Within r2SCAN, HfO2 in P21/c (baddeleyite, a < b < c, β = 100°, uniaxial strain perpendicular to (010), transverse lattice vectors fixed) is found to have an in-plane normal stress along [100] at maximum stress (tension positive) of 9.16 GPa, an in-plane normal stress perpendicular to [100] at maximum stress (tension positive) of 6.79 GPa, a shortest Hf–O bond length at peak stress among bonds present in the unstrained crystal of 2.08 Å, a maximum Hf–O bond length at peak stress (bonds as defined in the unstrained crystal) of 2.56 Å, a shortest O–O bond length at peak stress among bonds present in the unstrained crystal of 2.54 Å and a maximum O-O distance at maximum stress among pairs that are neighbors at zero strain of 2.65 Å.
TiSi2 in Fddd (C54 phase, lattice parameters b < a < c, loaded normal to the (100) planes, cell laterally clamped) was studied in r2SCAN, where its in-plane normal stress along [010] at maximum stress (tension positive) equals 2.38 GPa, its in-plane normal stress perpendicular to [010] at maximum stress (tension positive) equals 1.43 GPa, its shortest Ti–Si bond length at peak stress among bonds present in the unstrained crystal equals 2.59 Å, its maximum Ti–Si bond length at peak stress (bonds as defined in the unstrained crystal) equals 3.16 Å, its shortest Si–Si bond length at peak stress among bonds present in the unstrained crystal equals 2.5 Å and its maximum Si-Si distance at maximum stress among pairs that are neighbors at zero strain equals 2.95 Å.
Within r2SCAN, Mo in Im-3m (strained along the (100) plane normal, no lateral cell relaxation) (remark: past the first instability in r2SCAN) is found to have an in-plane normal stress along [010] at maximum stress (tension positive) of 29.9 GPa, an in-plane normal stress perpendicular to [010] at maximum stress (tension positive) of 29.9 GPa, a shortest Mo–Mo bond length at peak stress among bonds present in the unstrained crystal of 3 Å and a maximum Mo-Mo distance at maximum stress among pairs that are neighbors at zero strain of 4.00 Å.
Within r2SCAN, Ta in Im-3m (in uniaxial strain normal to (100), lateral lattice held) (remark: past the first instability in r2SCAN) is found to have an in-plane normal stress along [010] at maximum stress (tension positive) of 37.2 GPa, an in-plane normal stress perpendicular to [010] at maximum stress (tension positive) of 37.2 GPa, a shortest Ta–Ta bond length at peak stress among bonds present in the unstrained crystal of 3.3 Å and a maximum Ta-Ta distance at maximum stress among pairs that are neighbors at zero strain of 4.99 Å.
Within r2SCAN, GaN in P63mc (wurtzite-type, uniaxial deformation normal to (10-10) without Poisson relaxation) is found to have an in-plane normal stress along [-12-10] at maximum stress (tension positive) of 9.00 GPa, an in-plane normal stress perpendicular to [-12-10] at maximum stress (tension positive) of 8.93 GPa, a shortest Ga–N bond length at peak stress among bonds present in the unstrained crystal of 1.98 Å and a maximum Ga–N bond length at peak stress (bonds as defined in the unstrained crystal) of 2.23 Å.
Within r2SCAN, LiTaO3 in R3c (LiNbO3 structure, strained along the (11-20) normal, in-plane lattice vectors fixed) is found to have an in-plane normal stress along [1-100] at maximum stress (tension positive) of 1.57 GPa, an in-plane normal stress perpendicular to [1-100] at maximum stress (tension positive) of 3.46 GPa, a shortest Li–O bond length at peak stress among bonds present in the unstrained crystal of 2.1 Å, a maximum Li–O bond length at peak stress (bonds as defined in the unstrained crystal) of 2.52 Å, a shortest Ta–O bond length at peak stress among bonds present in the unstrained crystal of 1.9 Å and a maximum Ta–O bond length at peak stress (bonds as defined in the unstrained crystal) of 2.20 Å.
Ru in P63/mmc (strained along the (10-10) plane normal, no lateral cell relaxation) was studied in r2SCAN (remark: past the first instability in r2SCAN), where its in-plane normal stress along [-12-10] at maximum stress (tension positive) equals 18.9 GPa, its in-plane normal stress perpendicular to [-12-10] at maximum stress (tension positive) equals 25.7 GPa, its shortest Ru–Ru bond length at peak stress among bonds present in the unstrained crystal equals 2.68 Å and its maximum Ru-Ru distance at maximum stress among pairs that are neighbors at zero strain equals 3.11 Å.
Within r2SCAN, Ga2O3 in C2/m (β-Ga2O3-type structure, b < c < a, β = 104°, equibiaxial tensile strain in the (100) plane, relaxed along the plane normal) (remark: past the first instability in r2SCAN) is found to have an in-plane normal stress along [010] at maximum stress (tension positive) of 15.6 GPa, an in-plane normal stress perpendicular to [010] at maximum stress (tension positive) of 15.9 GPa, a shortest Ga–O bond length at peak stress among bonds present in the unstrained crystal of 1.87 Å and a maximum Ga–O bond length at peak stress (bonds as defined in the unstrained crystal) of 2.36 Å.